At the HSE06 ΔSCF on r²SCAN geometries level, an In atom (neighbours O at 2.08, 2.26, 2.27, 2.28 and 2.31 Å; H at 1.83 Å; nearest metal Ga at 3.22 Å; 1.83 Å from the defect) at interstitial H (charge -1; as H on metal; nearest metals In at 1.8 Å, In at 2.2 Å, Ga at 2.7 Å, Zn at 2.8 Å and Ga at 2.9 Å) in amorphous mixed oxide of indium, gallium and zinc in the atomic proportions 2:1:2 (remark: not checked against measurements; a learned potential made the glass; usually not the lowest form at this charge; without the cell's charged background, about 0.2 eV higher per unit of positive charge) shows a ΔBE(In 3d) relative to the In mean in the defect-free film of -0.14 eV.
According to HSE06 ΔSCF on r²SCAN geometries, an In atom (neighbours O at 2.08, 2.12, 2.14, 2.17 and 2.26 Å; nearest metal Zn at 2.92 Å; 2.4 Å from the defect) at an O vacancy (charge +2; the missing O was bonded to 4 In; nearest metals In at 2.1 Å, In at 2.4 Å, In at 2.4 Å, In at 2.7 Å and In at 3.6 Å) in amorphous mixed oxide of indium, gallium and zinc in the atomic proportions 10:1:1 (remark: not checked against measurements; a learned potential made the glass; without the cell's charged background, about 0.2 eV higher per unit of positive charge) has a ΔBE(In 3d) relative to the In mean in the defect-free film of 0.20 eV.
At the HSE06 ΔSCF on r²SCAN geometries level, an In atom (neighbours O at 2.04, 2.12, 2.15 and 2.30 Å; H at 1.81 Å; nearest metal Ga at 3.25 Å; 1.81 Å from the defect) at interstitial H (charge -1; as H on metal; nearest metals In at 1.8 Å, In at 1.9 Å, Ga at 2.6 Å, Ga at 3.0 Å and Ga at 3.1 Å) in In-Ga-O in the amorphous phase (In:Ga at. ratio 1:2) (remark: not checked against measurements; a learned potential made the glass; usually not the lowest form at this charge; includes a lasting rearrangement of the glass; without the cell's charged background, about 0.2 eV higher per unit of positive charge) shows a ΔBE(In 3d) relative to the In mean in the defect-free film of 0.09 eV.
At the HSE06 ΔSCF on r²SCAN geometries level, an In atom (neighbours O at 2.04, 2.04, 2.07, 2.33 and 2.48 Å; nearest metal In at 3.25 Å; 2.59 Å from the defect) at an O vacancy (charge +2; the missing O was bonded to 4 In; nearest metals In at 2.0 Å, In at 2.6 Å, In at 2.6 Å, In at 2.7 Å and In at 3.6 Å) in amorphous In-Ga-Zn oxide (In:Ga:Zn = 4:1:1) (remark: not checked against measurements; a learned potential made the glass; includes a lasting rearrangement of the glass; without the cell's charged background, about 0.2 eV higher per unit of positive charge) shows a ΔBE(In 3d) relative to the In mean in the defect-free film of 0.50 eV.
At the r²SCAN ΔSCF level, an In atom (with a share of the trapped electrons; neighbours O at 2.09, 2.11, 2.40 and 2.40 Å; nearest metal In at 2.80 Å; 2.63 Å from the defect) at interstitial H (charge -1; as a hydroxyl; nearest metals In at 2.5 Å, In at 2.5 Å, In at 2.6 Å, In at 2.8 Å and Ga at 3.0 Å) in In-Ga-O in the amorphous phase (In:Ga at. ratio 1:1) (remark: not checked against measurements; a learned potential made the glass; metals trap two of the electrons, and in HSE06 such forms are almost never as stable as charge +1; includes a lasting rearrangement of the glass; without the cell's charged background, about 0.2 eV higher per unit of positive charge) shows a ΔBE(In 3d) relative to the In mean in the defect-free film of -0.06 eV.
At the HSE06 ΔSCF on r²SCAN geometries level, an In atom (with a share of the trapped electrons; neighbours O at 2.10, 2.30, 2.30, 2.39 and 2.43 Å; nearest metal In at 2.73 Å; 1.76 Å from the defect) at an O vacancy with one H 2.2 Å away (charge -1; as H on metal; the missing O was bonded to 1 Ga and 2 Zn; the metals nearest to the vacant site are In at 1.6 Å, In at 1.8 Å, Ga at 2.5 Å, Zn at 2.6 Å and Zn at 3.2 Å) in amorphous mixed oxide of indium, gallium and zinc in the atomic proportions 2:1:3 (remark: not checked against measurements; a learned potential made the glass; the structure isn't a minimum in HSE06; metals trap two of the electrons, and in HSE06 such forms are almost never as stable as charge +1; includes a lasting rearrangement of the glass; without the cell's charged background, about 0.2 eV higher per unit of positive charge) shows a ΔBE(In 3d) relative to the In mean in the defect-free film of -0.25 eV.
According to r²SCAN ΔSCF, the In_Ga–Sn_Ga complex in beta-Ga2O3 (No. 12) (charge +1, on the Ga site with 6 O at 1.94 to 2.07 Å, atom: In with 6 O at 2.06 to 2.23 Å, part of the defect) (remark: such values missed their lab check, which had only other elements) has an In 3d XPS chemical shift vs. In on the Ga site (q = 0) of 0.47 eV, an In 3d initial-state CLS vs. In_Ga (q = 0) of 0.47 eV and a final-state component of the In 3d CLS (vs. In_Ga with q = 0) of 0.00 eV.
At the LAK ΔSCF on r²SCAN geometries level, an In atom (neighbours O at 2.09, 2.12, 2.18 and 2.21 Å; H at 1.81 Å; nearest metal Ga at 3.20 Å; 1.81 Å from the defect) at an O vacancy holding two H (charge 0; as two H on metals; the missing O was bonded to 2 In and 2 Ga; nearest metals In at 1.9 Å, Ga at 2.1 Å, In at 2.1 Å, Ga at 2.9 Å and Ga at 3.4 Å) in In-Ga-O in the amorphous phase (In:Ga at. ratio 2:1) (remark: not checked against measurements; a learned potential made the glass; includes a lasting rearrangement of the glass) shows a ΔBE(In 3d) relative to the In mean in the defect-free film of 0.03 eV.
At the r²SCAN ΔSCF level, an In atom (with a share of the trapped electrons; neighbours O at 2.14, 2.26, 2.27 and 2.34 Å; nearest metal In at 3.00 Å; 4.72 Å from the defect) at interstitial H (charge -1; as a hydroxyl; nearest metals In at 2.4 Å, Zn at 2.4 Å, In at 2.5 Å, Ga at 2.6 Å and In at 3.1 Å) in amorphous mixed oxide of indium, gallium and zinc in the atomic proportions 3:2:1 (remark: not checked against measurements; a learned potential made the glass; metals trap two of the electrons, and in HSE06 such forms are almost never as stable as charge +1; without the cell's charged background, about 0.2 eV higher per unit of positive charge) shows a ΔBE(In 3d) relative to the In mean in the defect-free film of -0.35 eV.